Computed values

## Ba4PI4Br (space group C2/m, No. 12)
PET-OMat-S (machine-learned potential) results
volume: 48.0 Å³/atom

## Ga2Al2PSbAs2 (space group Fmm2, No. 42)
LDA results
hole mass (harmonic mean over directions): 0.171 m_e
energy of mixing from Ga2Al2PAs3 and Ga2Al2PSb3 in the Fmm2 structure: 8.891 meV/atom

## CdHg3ZnTe5 (space group R3m, No. 160)
SOGGA11 results
volume: 37.1 Å³/atom

## CaSnTe2 (space group C2/m, No. 12)
optB88-vdW results
volume: 32.6 Å³/atom